Computed values

FeMg14SrO16 (Pmmm)
functional: r2SCAN+U
root-mean-square displacement of iron atoms along a at 298 K: 0.062 Å
rms vibrational amplitude of Fe in the b direction at 298 K: 0.056 Å
u_rms,∥c(Fe, 298 K): 0.071 Å
root-mean-square displacement of oxygen atoms along a at 298 K: 0.072 Å
rms vibrational amplitude of O in the b direction at 298 K: 0.075 Å
u_rms,∥c(O, 298 K): 0.081 Å

aluminium nitride
functional: r²SCAN
u_rms,∥c(Al, 298 K): 0.057 Å
root-mean-square displacement of aluminum perpendicular to the c axis at 298 K: 0.054 Å
u_rms,∥c(N, 298 K): 0.059 Å
root-mean-square displacement of nitrogen perpendicular to the c axis at 298 K: 0.057 Å

CaMg2MnS4 (I4/mmm)
functional: r²SCAN
u_rms,∥c(S, 298 K): 0.085 Å
root-mean-square displacement of sulfur perpendicular to the c axis at 298 K: 0.091 Å

Sr2InMoO6 (P21/c)
functional: r2SCAN+U
root-mean-square displacement of strontium atoms along a at 298 K: 0.084 Å
rms vibrational amplitude of Sr in the b direction at 298 K: 0.090 Å
u_rms,∥c(Sr, 298 K): 0.086 Å
root-mean-square displacement of indium atoms along a at 298 K: 0.060 Å
rms vibrational amplitude of In in the b direction at 298 K: 0.062 Å
u_rms,∥c(In, 298 K): 0.062 Å